First-principles data

With PET-OMat-S (machine-learned potential), we obtain for HfZr2NbN4 in R-3m, #166 a lowest optical phonon at the zone centre (negative if imaginary) of 99.60 cm⁻¹.